DFT results

When Mo₈Hg₃Se₁₆ [R3̄m] is calculated with HSE06 with spin-orbit coupling, the calculated band gap is 1.43 eV. We ran r²SCAN on Sc2WO6 [P42/mnm] and found that its calculated band gap is 2.91 eV. When KSnF3 [Pnma] is calculated with HSE06, the calculated band gap is 4.94 eV. When Ti₄FeZn₃O₁₂ [R3] is calculated with HSE06, the calculated band gap is 2.12 eV. When TaAlNa₂O₅ [Cc] is calculated with HSE06, the calculated band gap is 4.24 eV. We ran r²SCAN on Mg2ZnN2 [P63/mmc] and found that its calculated band gap is 0.70 eV. When MgAl2Se4 [I-42m] is calculated with HSE06, the calculated band gap is 3.12 eV. When MnY₂O₅ [C2/m] is calculated with HSE06, the calculated band gap is 3.34 eV.